Simulation summary

the product complex of the gas-phase ligand exchange RuOF4 + Al(C2H5)3 → RuO(C2H5)F3 + Al(C2H5)2F, singlet by ωB97X-D3(BJ) => Al-F internuclear distance for the bond formed in going from reactants to products 1.80 Å, Mayer bond index of the Al-F bond that the reaction creates 0.57
post-reaction complex of the ligand exchange WH$_3$(O)F + AlH$_3$ → WH$_4$(O) + AlH$_2$F in the gas phase, spin-zero state by ωB97X-D3(BJ) => Al-F internuclear distance for the bond formed in going from reactants to products 1.65 Å, Mayer bond index of the Al-F bond that the reaction creates 1.10